Computed values

NiWSe₄ (P2/c), uniaxial strain ∥ [100]: +0.75% by HISS → calculated band gap 0.00 eV
In₅GaSe₆ (Cm), +2% equibiaxial strain in (001) by HSE06+D3 → calculated band gap 0.85 eV
SnMo₃S₂Se₆ (P6̄m2) by HSEsol → calculated band gap 0.00 eV
B₄As₃P (P4̄3m) by DFT-r2SCAN → calculated band gap 1.36 eV
Sb2S7 (P-1), -1% biaxial strain in the (001) plane by HSE06+D3(BJ) → calculated band gap 1.93 eV
Fe5CoPd2Ni2 (P4/mmm) by HISS → calculated band gap 0.00 eV
Ba₂PtAl (R3m) by DFT-HSE06 → calculated band gap 0.00 eV
Pt₆Al₈Si (R3̄), using the Pt₆Ga₈Si cell parameters by DFT-PBEsol → calculated band gap 0.00 eV